At the DFT (LDA) level, orthorhombic Cu3AsS2Se2 [Fmm2, orthorhombic] (biaxial ε∥ = +1.6%, (100) plane) shows a DOS within ~0.2 eV of EF of 0.305 states/eV per atom.

According to DFT-HSE06, rhombohedral NaBe4Bi3 [R-3m, rhombohedral] has a DOS within ~0.2 eV of EF of 0.080 states/eV per atom.

At the AM05 level, orthorhombic BaSrMg2In6 [C222, orthorhombic] (biaxial ε∥ = -1.5%, (001) plane) shows a DOS within ~0.2 eV of EF of 0.311 states/eV per atom.

At the DFT-HSE06 level, rhombohedral CuInSn6 [R-3, rhombohedral] (uniaxial [1-100] strain of -3.6%, laterally clamped) shows a DOS within ~0.2 eV of EF of 0.477 states/eV per atom and a σ_uniaxial (tensile > 0) of -2.852 GPa.

At the OFR2 level, tetragonal Mo2RhAl [P4/mmm, tetragonal] (in the Mo2RhCo lattice) shows a DOS within ~0.2 eV of EF of 0.596 states/eV per atom and an average electron speed at the Fermi level of 3.066 10⁵ m/s.

At the OFR2 level, monoclinic CrV2NbN4 [C2/m, monoclinic] shows a DOS within ~0.2 eV of EF of 0.471 states/eV per atom, a DOS spin polarization near EF of 2.26 % and a largest single-site spin moment (m_max) of 2.278 Bohr magnetons.

According to r2SCAN+SOC, Hf5Zn4Al [P4/mmm] has a DOS within ~0.2 eV of EF of 0.405 states/eV per atom.

According to MS-PBEl, tetragonal Ta4Pt5Pd [P4/mmm, tetragonal] (+1.5% [100] uniaxial strain) has a DOS within ~0.2 eV of EF of 0.644 states/eV per atom.

At the DFT-PBEsol level, hexagonal NiZn2Al [P63/mmc, hexagonal] (in the PtZn2Al lattice) shows a DOS within ~0.2 eV of EF of 0.280 states/eV per atom.

According to BEEF-vdW, Sc4Pd3Zn [P4/mmm] (remark: doubtful) has a DOS within ~0.2 eV of EF of 0.754 states/eV per atom.

According to DFT-r2SCAN, orthorhombic ZrZnPbAl [Pmmm, orthorhombic] (biaxial ε∥ = -2.4%, (001) plane) has a DOS within ~0.2 eV of EF of 0.400 states/eV per atom, an average electron speed at the Fermi level of 5.983 10⁵ m/s, a strain-induced change in total energy of 8.406 meV per atom and a mean biaxial stress (tension positive) of -3.045 GPa.

According to HSE03, trigonal RuCo2NiSi2 [P3m1, trigonal] has a DOS within ~0.2 eV of EF of 0.264 states/eV per atom, a DOS spin polarization near EF of 28.32 % and a largest single-site spin moment (m_max) of 1.499 Bohr magnetons.

According to DFT-PBEsol, hexagonal CoNi2InSb [P-6m2, hexagonal] (-1.5% [1-100] uniaxial strain) has a DOS within ~0.2 eV of EF of 0.879 states/eV per atom, a strain-induced change in total energy of 1.558 meV per atom and a σ_uniaxial (tensile > 0) of -2.255 GPa.

At the mTASK level, Tl2NiH4 [I4/mmm] shows a DOS within ~0.2 eV of EF of 0.162 states/eV per atom.

According to HSE06+D3(BJ), In2Sb2Se3Te3 [P2/m] (on the lattice of Bi2Sb2Se3Te3) has a DOS within ~0.2 eV of EF of 0.253 states/eV per atom.

According to DFT-PBEsol, hexagonal YRu3AlBi [P-6m2, hexagonal] has a DOS within ~0.2 eV of EF of 1.023 states/eV per atom, a DOS spin polarization near EF of -4.47 % and a largest single-site spin moment (m_max) of 0.129 Bohr magnetons.